crystal  symmetry  case  theory  plasma energy of the free electrons [eV]
I2Rb3  R-3m  -  r2SCAN, from the optical spectrum  1.70
Al4AuPd  R-3m  -  r2SCAN, from the optical spectrum  8.05
Bi2SnSr  P4/mmm  -  r2SCAN+rVV10, from the optical spectrum  6.88
Cd15Cu8Li6  R-3m  wavelength: 633, thickness: 10  r2SCAN, from the optical spectrum  7.62
BLi2Pt3  P4_332  -  r2SCAN, from the optical spectrum  3.10
Ba2Hg  I4/mmm  -  r2SCAN+rVV10, from the optical spectrum  3.60
KLu2Te6  P4mm  -  r2SCAN+rVV10, from the optical spectrum  5.78
AuCsK  Pnma  -  r2SCAN, from the optical spectrum  2.02
eta-N2Ti3  -  -  r2SCAN+rVV10, from the optical spectrum  2.84
CaIr2Si2  I4/mmm  wavelength: 532, thickness: 10  PBEsol, from the optical spectrum  4.50
Ta2Si2CN4  P-3m1  -  r2SCAN+rVV10, from the optical spectrum  4.12
Ag2BeCl6  C222  -  r2SCAN+rVV10, from the optical spectrum  2.66
B2BaOs2  I4/mmm  wavelength: 633, thickness: 10  PBEsol, from the optical spectrum  3.57
Pd2Sb  I4/mmm  -  r2SCAN, from the optical spectrum  5.36
Al3Ca2Mg  R-3m  -  r2SCAN, from the optical spectrum  5.78
BaSi3  P6_3/mmc  wavelength: 633, thickness: 10  PBE, from the optical spectrum  5.90